Q: What does DFT-r2SCAN give for ZnRhTiMg (F-43m)?
A: The nearest neighbours (Mg–Rh) is 2.70 Å, the nearest neighbours (Mg–Zn) is 2.70 Å and the nearest neighbours (Ti–Rh) is 2.70 Å.

Task: estimate the r²SCAN+rVV10 result for NpLi₂Cs₂Te₄ (C2/m).
Answer: nearest neighbours (Li–Te) 2.75 Å, nearest neighbours (Np–Te) 3.05 Å and nearest neighbours (Cs–Te) 3.84 Å

Q: What does DFT-r2SCAN give for ZnPd₈La₃ (R3m)?
A: The nearest neighbours (Pd–Pd) is 2.71 Å, the nearest neighbours (Pd–Zn) is 2.71 Å and the nearest neighbours (La–Pd) is 2.99 Å.

Q: What does DFT-r2SCAN give for ErNd₂Na₃S₆ (C2/m)?
A: The nearest neighbours (Er–S) is 2.74 Å, the nearest neighbours (Nd–S) is 2.84 Å and the nearest neighbours (Na–S) is 2.91 Å.

Task: estimate the DFT-r2SCAN result for Pt₂La₂Ca (P4/mbm).
Answer: nearest neighbours (La–Pt) 3.07 Å and nearest neighbours (Ca–Pt) 3.11 Å

Q: What does r²SCAN+rVV10 give for Y₄TeSe₃ (P6₃/mmc)?
A: The nearest neighbours (Y–Se) is 2.83 Å and the nearest neighbours (Y–Te) is 3.11 Å.

Q: What does r²SCAN+U give for Mo₄Y₄O₁₁ (Pbam)?
A: The nearest neighbours (Mo–O) is 2.02 Å and the nearest neighbours (Y–O) is 2.24 Å.

Task: estimate the DFT-r2SCAN result for Al₂Ga₂Pr (I4/mmm).
Answer: nearest neighbours (Ga–Ga) 2.50 Å, nearest neighbours (Ga–Al) 2.61 Å and nearest neighbours (Pr–Ga) 3.23 Å

Task: estimate the DFT-r2SCAN result for Al₂GaNi₅ (Cmmm).
Answer: nearest neighbours (Ni–Ga) 2.38 Å, nearest neighbours (Ni–Al) 2.44 Å and nearest neighbours (Ni–Ni) 2.49 Å

Q: What does DFT-r2SCAN give for SrF₂ (P-62m)?
A: The nearest neighbours (Sr–F) is 2.41 Å.

Task: estimate the DFT-r2SCAN result for ZrY₃S₆ (R-3).
Answer: nearest neighbours (Zr–S) 2.58 Å and nearest neighbours (Y–S) 2.69 Å

Q: What does r²SCAN+rVV10 give for InLi₂NaBr₆ (R3)?
A: The nearest neighbours (Li–Br) is 2.65 Å, the nearest neighbours (In–Br) is 2.68 Å and the nearest neighbours (Na–Br) is 2.84 Å.